With r2SCAN meta-GGA, we obtain for PdCl3 (space group C2/c) an electron effective mass at 12° from the normal to the ab plane of 0.73 m0, an electron effective mass along [010] of 0.74 m0 and an electron mass 12° off the a-axis of 2.7 m0.
Calculations on MgCu5In2 (space group P4/mmm) with r2SCAN meta-GGA yield an absorption cross section per particle volume (C_abs/V) for a small sphere immersed in water, 400 to 700 nm of 17 μm²/μm³ and an absorption cross section per particle volume (C_abs/V) for a small sphere immersed in water, 700 to 1350 nm of 4.6 μm²/μm³.
With r2SCAN meta-GGA, we obtain for hexagonal BaCaNi4Si2 (space group P-6m2, hexagonal) a volume per atom of 18.2 Å^3/atom.
With r2SCAN meta-GGA, we obtain for monoclinic CaIn4 (space group C2/m, monoclinic) a plasma energy of 3.45 eV, a root mean square (RMS) electron velocity on the Fermi surface of 6.70 ×10⁵ m/s, a resistivity–mean free path product (ρλ) of 29.9 ×10⁻¹⁶ Ω m², a ħω_p,min of 2.86 eV, a largest principal plasma frequency of 3.87 eV and a ρλ product along the best axis of 25.4 ×10⁻¹⁶ Ω m².
Calculations on monoclinic GdAg3Br6 (space group C2, monoclinic) with r²SCAN+rVV10 yield an avg. Bader vol. (Ag) of 19.7 Å^3, an avg. Bader vol. (Gd) of 16.9 Å^3 and an avg. Bader vol. (Br) of 33.6 Å^3.
With r2SCAN meta-GGA, we obtain for Na3N (space group Pnma) a minimum sodium–nitrogen bond distance d_min of 2.34 Å.
With r2SCAN meta-GGA, we obtain for the 121Sb Mössbauer effect in cubic CrSbS (space group P213, cubic) a δ(Sb) relative to InSb of -0.75 mm/s, a quadrupolar coupling constant at the Sb nucleus of -25.27 mm/s, a V_zz at the Sb nucleus of 57.6 ×10²¹ V/m² and a Sb quadrupolar asymmetry parameter η_Q of 0.00.
With r²SCAN+U, we obtain for monoclinic NaTiP2O7 (space group P21/c, monoclinic) a magnitude of C_Q(Ti) of 36.2 MHz and a max. NQR freq. (Ti) of 7.75 MHz.
With r²SCAN+rVV10, we obtain for orthorhombic CsCoScTe3 (space group Cmcm, orthorhombic) a magnetic moment per atom of 0.00 μB/atom.
With r2SCAN meta-GGA, we obtain for orthorhombic Zr6VRh5 (space group Immm, orthorhombic) a ρλ along the worst axis of 20.0 ×10⁻¹⁶ Ω m² and a spin polarization of the current of 15 %.
Calculations on Y2MgZn4Ga3 (space group P-4m2) with r2SCAN meta-GGA yield a C11 of 145 GPa, a C12 of 36.8 GPa, a C13 of 55.9 GPa, a C33 of 132 GPa, a C44 of 52.8 GPa and a C66 of 53.7 GPa.
Calculations on AgSnTeO6 (space group C2/c) with r2SCAN meta-GGA yield a Curie–Weiss temperature of -96 K.
With r²SCAN + SOC, we obtain for monoclinic Cu2ZnGeTe2S2 (space group C2, monoclinic) a Δ_SO of 0.23 eV, a valence-band spin splitting of 21 meV, a SOC-induced conduction-band spin splitting of 27 meV and a CB spin-splitting coefficient α of 1.2 eV Å.
Calculations on tetragonal Rh5Ir4Cu (space group P4/mmm, tetragonal) with r2SCAN meta-GGA yield a computed bandgap of 0.00 eV.
With r²SCAN + SOC, we obtain for orthorhombic Ag3PaCl8 (space group C222, orthorhombic) a r²SCAN energy gap with spin-orbit interaction of 1.12 eV.
With r²SCAN+rVV10, we obtain for PtSeBr2 (space group P-1) an electron m* at 17° relative to [11−1] of 0.31 m0, an electron m* at 32° relative to [1−11] of 0.82 m0 and an electron m* at 9° relative to [011] of 4.7 m0.
With r2SCAN meta-GGA, we obtain for Tl6RuO6 (space group R-3) a magnetic moment per atom of 0.15 μB/atom.
With r2SCAN meta-GGA, we obtain for tetragonal NaLiS (space group P4/nmm, tetragonal) a C11 of 82.7 GPa, a C12 of 6.4 GPa, a C13 of 24.4 GPa, a C33 of 67.7 GPa, a C44 of 26.3 GPa and a C66 of 22.6 GPa.
Calculations on trigonal KPrCr2O8 (space group P-3m1, trigonal) with r2SCAN meta-GGA yield a splitting of the top two valence bands of 0.02 eV.
With r²SCAN+rVV10, we obtain for orthorhombic Cs2KInSb2 (space group Ibam, orthorhombic) an E above hull of 0.0 meV per atom, an energy of cohesion of 2.42 eV/atom, a crystallographic density D_x of 4.37 g/cm3 and an E_form (SOC) of -0.637 eV/atom.
With r2SCAN meta-GGA, we obtain for tetragonal Ba2Pt3CuZn4 (space group P-4m2, tetragonal) an ε″ (interband, 3 eV) of 9.9 and an ε″ (interband, 5 eV) of 4.3.
With r2SCAN meta-GGA, we obtain for cubic MgNbRhZn (space group F-43m, cubic) a density of states at the Fermi level of 0.12 per eV per atom.
With r²SCAN+rVV10, we obtain for trigonal Fr3HI2 (space group P-3m1, trigonal) an average electron effective mass of 0.47 m0.
Calculations on antiperovskite Fe3SnC with r2SCAN meta-GGA (remark: metallic, and in good metals electrons carry most of the heat) yield a Pugh's ratio B/G of 1.84, a longitudinal sound velocity v_L of 5.57 km/s, a S-wave velocity V_S of 3.13 km/s, an average elastic wave velocity v_m of 3.48 km/s, a θ_D of 451 K and a minimum lattice thermal conductivity of 1.2 W m-1 K-1.
With r²SCAN+rVV10, we obtain for triclinic C14H18N12O8Zn (space group P-1, triclinic) an E_form of -0.33 eV/atom.
With r2SCAN meta-GGA, we obtain for tetragonal TaGa2Al (space group I4/mmm, tetragonal) a CIE 1976 lightness of 76, a color coordinate a* of 4, a b* of -6 and a metric chroma C*_ab of 7.
With r2SCAN meta-GGA, we obtain for Sc3Au2Ga3 (space group P-62m) a plasma energy of 4.33 eV, a root mean square (RMS) electron velocity on the Fermi surface of 5.48 ×10⁵ m/s, a resistivity–mean free path product (ρλ) of 14.9 ×10⁻¹⁶ Ω m², a ħω_p,min of 3.20 eV, a largest principal plasma frequency of 5.99 eV and a ρλ product along the best axis of 8.40 ×10⁻¹⁶ Ω m².
With r2SCAN meta-GGA, we obtain for hexagonal Y3Mg3PdAu2 (space group P-62m, hexagonal) a ⟨q_Bader⟩(Y) of 1.64 e, a ⟨q_Bader⟩(Mg) of 1.36 e, a ⟨q_Bader⟩(Pd) of -3.42 e and a ⟨q_Bader⟩(Au) of -2.79 e.
With r²SCAN+rVV10, we obtain for trigonal RbCaSbCl6 (space group P312, trigonal) an E_form of -1.92 eV/atom.
With r2SCAN meta-GGA, we obtain for alpha-SmB3O6 a C46 of 58.0 GPa.
Calculations on C8H9NO3 (space group P-1) with r²SCAN+rVV10 yield a number of 2p electrons per carbon atom in filled states of 2.6, a normalized first moment of the occupied C 2p projected density of states about the VBM of -5.51 eV, a number of 1s electrons per hydrogen atom in filled states of 0.6, a normalized first moment of the occupied H 1s projected density of states about the VBM of -5.72 eV, a number of 2p electrons per oxygen atom in filled states of 4.5 and a normalized first moment of the occupied O 2p projected density of states about the VBM of -4.26 eV.
Calculations on Cu3Au-type Mn3Rh with r2SCAN meta-GGA yield a C11 of 186 GPa, a C12 of 97.0 GPa and a C44 of 114 GPa.